First-principles data

Within G0W0@r2SCAN, silver(I) tricyanomethanide [Ima2, #46] is found to have a calculated G₀W₀ quasiparticle band gap of 5.84 eV.

Mg₂HfIn₃(102) [P4/mmm, #123] was studied in DFT-r2SCAN, where its surface energy equals 0.77 J/m².

pseudocubic C₃P₄ (spin polarisation off) was studied in DFT-r2SCAN, where its mass density equals 3.60 g/cm³, its cohesion energy equals 4.71 eV per atom and its density of states at the Fermi level equals 0.086 per eV per atom.

Within DFT-r2SCAN, GdAu [Cmcm, #63] is found to have a shear modulus G of 23 GPa and an E of 64 GPa.

Within r2SCAN+rVV10, the (203) surface of RbCuTe2 [P4/nmm] is found to have an electron work function of 4.46 eV.

Within r2SCAN+rVV10, the (10-1) surface of SiBr2Cl2 [C2/c] is found to have a surface energy of 0.09 J/m².

Within r2SCAN+U, ZrV₃O₉ [Cc, #9] is found to have a K0 of 35 GPa.

Within the study of a defect (r2SCAN, against HSE06's band edges), the Ni_Cu defect in Cu₂ZnSiTeSe₃ [Cm, #8] is found to have a ΔEf of the defect at midgap under optimal growth conditions for its formation of 1.08 eV.